[DFT-r2SCAN] Ag2CuSnTe4 in I-42m (remark: without LO-TO splitting): top zone-centre optical mode = 175 cm^-1
[DFT-PBEsol] VW5Mo6 in Immm (remark: without LO-TO splitting): top zone-centre optical mode = 265 cm^-1
[r2SCAN+rVV10] Ta4FeP in #124, neutral P(Fe), 24-atom simulation cell: near-Fermi-level density of states (DOS, window half-width ≈ 0.4 eV) = 0.665 states/eV per atom
[SevenNet-l3i5 (machine-learned potential)] CrPdAu2 in #123 (remark: doubtful: it relaxed to a cell whose proportions differ from the given one's by over 8%): mean atomic volume = 17 Å³ per atom
[DFT-HSE06] Cd6Zn2SSe7 in #156, neutral Cd(i), 48-atom simulation cell: maximum host-atom displacement = 0.155 Å
[DFT (LDA)] Au2Cu2Sn in #107, Pd(Au) (10-fold site), substituted fraction x = 1/10: near-Fermi-level density of states (DOS, window half-width ≈ 0.4 eV) = 0.324 states/eV per atom
[OFR2] NiGe in P4/nmm: near-Fermi-level density of states (DOS, window half-width ≈ 0.2 eV) = 0.309 states/eV per atom, average electron speed at the Fermi level = 6.025 10⁵ m/s
[DFT-r2SCAN] Rb2Sc2Bi2Se in I4/mmm, neutral Sc-on-Bi antisite, 35-atom cell (remark: doubtful: the average over energy may be far from the value at the Fermi level itself, and can even change the other way): near-Fermi-level density of states (DOS, window half-width ≈ 0.4 eV) = 0.315 states/eV per atom
[optB86b-vdW] WMoSSe3 in #11, 2D sheet, 1-layer (remark: doubtful): IP = 5.7 eV
[optB88-vdW] NbWMo2C2 in P21, (001) surface, 18.2 Å film: work function φ = 4.1 eV
[DFT-HSE06] Ag2Cu2Al3 in #160, neutral v(Al) (next to 6 Al and 6 Cu), 28-atom host supercell, chemical potentials taken from the elemental phases (remark: doubtful: it includes the strain energy of another functional's geometry): E_f = 1.4 eV
[r2SCAN+rVV10] Ru2CoNi2Al5 in #99, (110) facet, 4.2 Å slab: near-Fermi-level density of states (DOS, window half-width ≈ 0.2 eV) = 0.797 states/eV per atom
[r2SCAN+D3(BJ)] KRhTe2 in #164, (10-10) facet, 7.1 Å slab: theoretical VBM–CBM gap = 0.0 eV
[DFT-PBEsol] Ni2SeTe2 in P-1, (100) surface, 10.9 Å film: near-Fermi-level density of states (DOS, window half-width ≈ 0.2 eV) = 0.620 states/eV per atom
[r2SCAN+SOC] Ta5W4Cu in P4/mmm: mean atomic volume = 16 Å³ per atom
[PBEsol+D3] CdAlAsSe in #160, (11-20) facet, 8.2 Å slab: theoretical VBM–CBM gap = 1.7 eV